## LiAgPtCl<sub>6</sub> in P-31c, trigonal
r2SCAN shifted to the HSE06 gap results
ordinary index n<sub>o</sub> at 589 nm (E ⊥ c): 2.49
refractive index n<sub>c</sub> at 589 nm: 2.56

## Bi<sub>2</sub>CoO<sub>5</sub> in C2/c, monoclinic
r2SCAN+U shifted to the HSE06 gap results
n (λ = 589 nm, E at 28° to c): 2.00
principal refractive index at 589 nm (61° from a): 2.57
refractive index at 589 nm for light polarized along b: 2.61

## cinnabar-type HgSe in P3221
r2SCAN+rVV10 shifted to the HSE06 gap results
ordinary index n<sub>o</sub> at 589 nm (E ⊥ c): 3.49
refractive index n<sub>c</sub> at 589 nm: 3.89
expt.: HgSe (F-43m): refractive index = 3.46 (at 589 nm)

## C<sub>16</sub>H<sub>13</sub>N<sub>3</sub>O<sub>5</sub> in P2<sub>1</sub>, monoclinic
r2SCAN+rVV10 shifted to the HSE06 gap results
RI at 589 nm (almost normal to the bc plane): 1.69
refractive index at 589 nm for light polarized along b: 1.97
n (λ = 589 nm, E at 3° to c): 2.05

## Ba3V2O7 in I4/mmm
r2SCAN+U shifted to the HSE06 gap results
ordinary index n<sub>o</sub> at 589 nm (E ⊥ c): 2.24
refractive index n<sub>c</sub> at 589 nm: 2.41

## LiInThBr6 in P-31c
r2SCAN+rVV10 shifted to the HSE06 gap results
ordinary index n<sub>o</sub> at 589 nm (E ⊥ c): 2.00
refractive index n<sub>c</sub> at 589 nm: 2.01

## Li<sub>6</sub>Mn<sub>5</sub>O<sub>10</sub> in Cm, monoclinic
r2SCAN+U shifted to the HSE06 gap results
principal refractive index at 589 nm (43° from a): 1.84
n (λ = 589 nm, E at 45° to c): 2.07
refractive index at 589 nm for light polarized along b: 2.88

## C<sub>24</sub>H<sub>20</sub>BrNO<sub>3</sub> in P1, triclinic
r2SCAN+rVV10 shifted to the HSE06 gap results
refractive index n at 10° from [010] (λ = 589 nm): 1.70
principal refractive index at 589 nm (26° from a): 1.81
n (λ = 589 nm, E at 27° to c): 1.84

## C<sub>15</sub>H<sub>14</sub>FeO<sub>4</sub> in Cc, monoclinic
r2SCAN+rVV10 shifted to the HSE06 gap results
refractive index at 589 nm for light polarized along b: 1.75
n (λ = 589 nm, E at 24° to c): 1.77
principal refractive index at 589 nm (11° from a): 1.81

## AgInI4 in I-4
r2SCAN shifted to the HSE06 gap + spin-orbit coupling results
ordinary index n<sub>o</sub> at 589 nm (E ⊥ c): 2.28
refractive index n<sub>c</sub> at 589 nm: 2.29

## Li<sub>4</sub>MnSn<sub>2</sub>Se<sub>7</sub> in Cc, monoclinic
r2SCAN+rVV10 shifted to the HSE06 gap results
refractive index at 589 nm for light polarized along b: 2.50
n (λ = 589 nm, E at 10° to c): 2.52
RI at 589 nm (almost normal to the bc plane): 2.54

## NpH<sub>2</sub>Br<sub>8</sub> in C2/m, monoclinic
r2SCAN+rVV10 shifted to the HSE06 gap results
principal refractive index at 589 nm (15° from a): 2.15
refractive index n at 19° from [010] (λ = 589 nm): 2.79
n (λ = 589 nm, E at 14° to c): 3.35

## KBe<sub>2</sub>B<sub>3</sub>O<sub>7</sub> in C2/c, monoclinic
r2SCAN shifted to the HSE06 gap results
n (λ = 589 nm, E nearly ⊥ ab): 1.52
refractive index at 589 nm for light polarized along b: 1.59
principal refractive index at 589 nm (9° from a): 1.59

## Na<sub>2</sub>SnSiS<sub>4</sub> in Pmn2<sub>1</sub>, orthorhombic
r2SCAN+rVV10 shifted to the HSE06 gap results
real part of the refractive index for E ∥ a at 589 nm: 2.85
refractive index at 589 nm for light polarized along b: 2.30
refractive index n<sub>c</sub> at 589 nm: 2.42

## C<sub>5</sub>H<sub>9</sub>O<sub>4</sub>PS in Pna2<sub>1</sub>, orthorhombic
r2SCAN+rVV10 shifted to the HSE06 gap results
real part of the refractive index for E ∥ a at 589 nm: 1.70
refractive index at 589 nm for light polarized along b: 1.63
refractive index n<sub>c</sub> at 589 nm: 1.73

## GaAl<sub>3</sub>O<sub>6</sub> in R-3, rhombohedral
r2SCAN shifted to the HSE06 gap results
ordinary index n<sub>o</sub> at 589 nm (E ⊥ c): 1.78
refractive index n<sub>c</sub> at 589 nm: 1.76

## NaGa<sub>2</sub>Br<sub>3</sub> in I4/mmm, tetragonal
r2SCAN+rVV10 shifted to the HSE06 gap results
ordinary index n<sub>o</sub> at 589 nm (E ⊥ c): 2.57
refractive index n<sub>c</sub> at 589 nm: 2.34

## Tl2Ba4O6(CO3) in Cm
r2SCAN shifted to the HSE06 gap results
n (λ = 589 nm, E nearly ⊥ ab): 2.01
principal refractive index at 589 nm (3° from a): 2.04
refractive index at 589 nm for light polarized along b: 2.07

## Na<sub>2</sub>TiTe<sub>3</sub>O<sub>12</sub> in C2/m, monoclinic
r2SCAN shifted to the HSE06 gap results
n (λ = 589 nm, E nearly ⊥ ab): 1.86
refractive index at 589 nm for light polarized along b: 1.87
principal refractive index at 589 nm (9° from a): 1.96

## Cu<sub>2</sub>MnO<sub>4</sub> in I4<sub>1</sub>/amd, tetragonal
r2SCAN+U shifted to the HSE06 gap results
ordinary index n<sub>o</sub> at 589 nm (E ⊥ c): 5.37
refractive index n<sub>c</sub> at 589 nm: 2.61

## Y2AgF7 in R-3m
r2SCAN shifted to the HSE06 gap results
ordinary index n<sub>o</sub> at 589 nm (E ⊥ c): 1.54
refractive index n<sub>c</sub> at 589 nm: 1.56

## C<sub>22</sub>H<sub>22</sub>N<sub>6</sub>O<sub>4</sub> in P-1, triclinic
r2SCAN+rVV10 shifted to the HSE06 gap results
principal refractive index at 589 nm (43° from a): 1.71
n (λ = 589 nm, E at 32° to c): 1.77
refractive index n at 39° from [010] (λ = 589 nm): 1.96

## K<sub>2</sub>OsBr<sub>2</sub>Cl<sub>4</sub> in C2/m, monoclinic
r2SCAN+rVV10 shifted to the HSE06 gap results
n (λ = 589 nm, E at 53° to c): 1.93
refractive index n at 41° from [010] (λ = 589 nm): 1.98
principal refractive index at 589 nm (35° from a): 2.38

## SrHPO3·H2O in P21/c
r2SCAN+rVV10 shifted to the HSE06 gap results
refractive index at 589 nm for light polarized along b: 1.59
principal refractive index at 589 nm (11° from a): 1.61
n (λ = 589 nm, E at 29° to c): 1.62